Calculated properties

A nanosheet of GeO (space group #44) (2 ML) was studied in HSE06, where its electron effective mass equals 3.58 m_0.
Within r2SCAN, CsRbSb2S4 (space group #5) is found to have an electron effective mass of 0.64 m_0.
Within PBEsol, Mg2SnSiAs4 (space group #82) is found to have an electron effective mass of 0.10 m_0.
Mg2Cd5HgS8 (space group #42) was studied in LAK, where its electron effective mass equals 0.21 m_0.
In7GaSe8 (space group #160) was studied in r2SCAN+rVV10, where its electron effective mass equals 0.12 m_0.
Within r2SCAN+rVV10, In3GaTeSe3 (space group Pm) is found to have an electron effective mass of 0.12 m_0.
Within r2SCAN, BaMgGe (space group #62) (remark: doubtful: the gap is so narrow that the bands may be inverted) is found to have an electron effective mass of 0.46 m_0.
Sr8TeSe3H8 (space group C2/m) was studied in r2SCAN, where its electron effective mass equals 0.45 m_0.